DFT results

formula & symmetry & theory & k$_{film}$(365 nm) & film refractive index at 365 nm \\
\hline
Y$_{4}$Fe$_{2}$InGe$_{4}$ & C2/m, #12 & r2SCAN, with independent particles & 2.44 & 2.74 \\
Hf$_{3}$BN$_{2}$ & Immm, #71 & r2SCAN, with independent particles & 1.44 & 2.47 \\
Bi2MgSnO6 & P21/c & r2SCAN+rVV10 with the gap of HSE06, with independent particles & 0.00 & 2.62 \\
BaGd$_{2}$Se$_{4}$ & Pnma, #62 & r2SCAN with the gap of HSE06, with independent particles & 0.49 & 3.31 \\
ScPdSn & P$\bar{6}$2c, #190 & r2SCAN, with independent particles & 2.76 & 2.63 \\
AgZn3V4O12 & R-3 & r2SCAN+U with the gap of HSE06, with independent particles & 1.04 & 3.00 \\
TiPt$_{2}$ & I4/mmm, #139 & r2SCAN, with independent particles & 4.10 & 3.06 \\
TcAl3 & Immm & r2SCAN+rVV10, with independent particles & 2.60 & 3.75 \\
Ca$_{6}$BiO$_{8}$ & Fm$\bar{3}$m, #225 & r2SCAN, with independent particles & 0.18 & 1.95 \\
Sc$_{2}$N & Fd$\bar{3}$m, #227 & r2SCAN, with independent particles & 1.22 & 1.98 \\
Ra3Si6O9N4 & P3 & r2SCAN with the gap of HSE06, with independent particles & 0.00 & 1.81 \\
CuCd2InSe4 & Cm & r2SCAN+rVV10, with independent particles & 0.84 & 2.86 \\
Mg$_{3}$Zr$_{5}$ & Amm2, #38 & r2SCAN, with independent particles & 3.02 & 1.69 \\
Tm$_{6}$CoBi$_{2}$ & P$\bar{6}$2m, #189 & r2SCAN, with independent particles & 2.29 & 2.66 \\
YCr2AsO8 & Cm & r2SCAN+U with the gap of HSE06, with independent particles & 0.10 & 2.33 \\
ScIrGe & P$\bar{6}$2m, #189 & r2SCAN, with independent particles & 2.49 & 3.06 \\
Ca$_{3}$V$_{2}$O$_{7}$ & Cmc2$_{1}$, #36 & r2SCAN+U with the gap of HSE06, with independent particles & 0.13 & 2.20 \\
Sr$_{2}$V$_{3}$O$_{9}$ & Cc, #9 & r2SCAN with the gap of HSE06, with independent particles & 0.01 & 2.16 \\
palladium & - & r2SCAN, with independent particles & 2.83 & 1.32 \\
SrPd$_{2}$Cd$_{9}$ & I4$_{1}$/amd, #141 & r2SCAN, with independent particles & 2.77 & 1.31 \\
Cu$_{5}$Si$_{2}$ & Cmcm, #63 & r2SCAN, with independent particles & 2.73 & 1.91 \\
HfZr$_{2}$Ir$_{3}$ & Immm, #71 & r2SCAN, with independent particles & 2.35 & 3.27 \\
MnIrO4 & I41md & r2SCAN+rVV10 with the gap of HSE06, with independent particles & 1.83 & 2.50 \\
AlZr$_{4}$N$_{3}$ & P6$_{3}$/mmc, #194 & r2SCAN, with independent particles & 2.09 & 1.49 \\